Computed values

Task: estimate the DFT-HSE06 result for a silicon dopant on a boron site paired with a boron monovacancy in h-BN (at the measured lattice, charge -3, spin 1/2, about C1 symmetry, nucleus: N with 2 B at 1.38 to 1.39 Å, 2.56 Å from the atom with the most spin).
Answer: principal component of A(¹⁴N) with the smallest absolute value 6.61 MHz, intermediate-magnitude principal value of the ¹⁴N hyperfine tensor 6.70 MHz, principal ¹⁴N hyperfine coupling constant of largest magnitude 9.47 MHz and core polarisation term of the ¹⁴N isotropic HFCC -0.68 MHz

Task: estimate the rev-vdW-DF2 result for iodine transfer from SiBrI* to the Sc/Si-terminated ScSi(010) surface (c < a < b axis convention) to give SiBr* and I* (remark: not checked against measurements; an adsorbate has partly split).
Answer: energy of reaction with all species adsorbed separately -1.62 eV

Task: estimate the transition-state theory on r2SCAN+rVV10 result for the reaction Si-C + HBr → Si-Br + H-C of one molecule with one Si-C bond in amorphous hydrogenated silicon carbide (a-SiC:H) containing 42 at.% hydrogen (Si$_{40}$C$_{44}$H$_{60}$ model) (d(Si–C) = 1.88 Å, site selected for a low-lying TS, Si attacked (3 C + 1 Si), C leaving (2 H + 2 Si, at 111°, 111° and 112° to the bond)) (remark: not checked against measurements; the glass is a bond-switching model; may be several orders of magnitude too high; no tunnelling or back reaction).
Answer: log10 of the reaction rate constant k in s⁻¹ at 25 °C, starting from the molecular precursor state beside the bond -0.6 and log10 per-bond rate (s⁻¹, equilibrated with 1 bar of gas, 25 °C) -3.6

Task: estimate the PBEsol on rescaled r2SCAN geometries result for Cl migration by the interstitial mechanism in Pd2Si (P-62m) (on the way Cl takes a site of Pd and pushes that atom out) (remark: not checked against measurements; the whole cell distorts at a saddle, so it may depend much on the cell's size; the small cell strains the saddle, raising its energy; one hop wasn't confirmed by a DFT saddle, so a barrier may be higher; a lower path may have been missed).
Answer: E$_{m}$ (3D diffusion, without ZPE) 2.28 eV and 3D diffusion barrier with r2SCAN zero-point correction 2.28 eV

Q: What does r2SCAN + one-dimensional multiphonon theory with HSE06 coupling give for an arsenic dopant on a nitrogen site paired with a boron dopant on a gallium site in GaN (spin state with total moment 0 μB for defect charge +2 and 1 μB for defect charge +1) (remark: one charge would lose its carrier to a band; such values missed their lab check badly, and real capture can be far faster)?
A: The direct MPE hole capture cross section at 300 K (initial charge +1) is 8.6e-22 cm².

Q: What does HSE06 on r2SCAN geometries give for a Ga atom (neighbours O at 1.88, 1.91, 1.96, 2.01 and 2.04 Å; nearest metal Ga at 2.86 Å; 4.31 Å from the defect) at an O vacancy (charge +1; the missing O was bonded to 2 Ga and 1 Zn; nearest metals Ga at 1.8 Å, Zn at 1.9 Å, Ga at 2.2 Å, Ga at 2.7 Å and Zn at 3.3 Å) in amorphous Ga-Zn-O with Ga:Zn = 2:1 (remark: a learned potential made the glass; this form is never the stable one in HSE06)?
A: The l = 0 component of the spin population in the atom's PAW augmentation sphere is 0.004 electrons, the on-site p spin magnetisation within the PAW radius is 0.004 electrons and the spin-up minus spin-down d occupation in the atom's PAW sphere is 0.001 electrons.

Task: estimate the harmonic transition-state theory on rev-vdW-DF2 result for the reaction Ni(CH2CHCH2)(Cp)* → Ni(CH2CHCH2)* + (Cp)* on Ni/Si-terminated NiSi(111) precovered with 5.2 Cl per nm² (1.16 nm² cell) (remark: this method missed its lab check on clean surfaces' barriers; the saddle has no imaginary mode on a rigid slab; the layer rearranges into a higher form than its reference, and a lower one may exist; the search may have missed a lower arrangement of the layer; DFT didn't follow the whole path; may be too fast, as any rise to the separated fragments isn't counted).
Answer: log10 k$_{fwd}$ (s⁻¹) at 200 °C 4.3, log10 k$_{fwd}$ (s⁻¹) at 300 °C 5.4, log10 k$_{fwd}$ (s⁻¹) at 400 °C 6.2 and log10 of the reactive uptake coefficient at 300 °C, excluding site blocking by the layer -6.0

Q: What does r2SCAN + transition-state theory give for H_i defect in amorphous In-Si oxide, cation ratio In:Si = 5:1 (site average) (remark: a learned potential made the glass; not checked against measurements; in r2SCAN it would probably ionise first at some sites)?
A: The log₁₀ Γ (Γ in s⁻¹), minimum-barrier H hop between metal sites, charge -1, T = 100 °C is 2.5, the log₁₀ Γ (Γ in s⁻¹), minimum-barrier H hop between metal sites, charge -1, T = 250 °C is 5.5 and the log₁₀ Γ (Γ in s⁻¹), minimum-barrier H hop between metal sites, charge -1, T = 400 °C is 7.1.

Q: What does LAK + Landauer transport give for ruthenium substituted on the Cu sublattice at the symmetric (112)[1$\bar{1}$0] tilt grain boundary in θ-CuAl$_{2}$ (solute coverage of 1.21 nm⁻²) (remark: the same calculation in r2SCAN missed its lab check on pure metals' clean boundaries; may include another fault beside the boundary; a lower structure may exist; may not be converged)?
A: The increase in resistance-area product over the clean boundary is 0.142 fΩ m², the resistance-area product is 0.755 fΩ m², the ⟨R⟩, average electron reflection probability is 42.4 % and the area-normalised Landauer conductance, G/A is 0.5614 ×10¹⁵ S/m².

Task: estimate the HSE06 on r2SCAN+rVV10 geometries result for polar orthorhombic (Pca21) ZrO2 with Zn on 3.12% of the cation sites and W on 3.12% of the cation sites (stress-free, one quasi-random Zr30ZnWO64 cell, uniform polarization reversal with oxygen crossing the cation planes, through Pbcm).
Answer: calculated energy gap (at the transition state) 3.81 eV

Q: What does r2SCAN+rVV10 give for the band of the symmetric C-H stretch of CH3 bonded to Si (3 modes per cell) at the reacting site after the step O-H* + SiMe3(NMe2) → O-SiMe3* + HNMe2 on hydroxyl-bearing (111) face of Y$_{2}$O$_{3}$ (bixbyite structure) with 3.1 OH per nm² in bridging sites (A$_{cell}$ = 1.9 nm²) (remark: such values missed their lab check in r2SCAN+rVV10; the product may have lower forms)?
A: The ν̃_harm of the band's lowest-wavenumber component is 2949 cm^-1 and the highest harmonic normal-mode frequency within the band is 2999 cm^-1.

Task: estimate the r2SCAN+rVV10 result for wurtzite ZnO with Be on 8.33% of the cation sites ((0001) film at +3% biaxial strain, one quasi-random Zn44Be4O48 cell, single domain) (remark: this method missed its lab check).
Answer: d33,f (clamped film, out-of-plane) 10.40 pm/V